Simulation summary

r2SCAN run on O6 Rh3 Sc1 (No. 164) finished: net moment = 0.0 μB/atom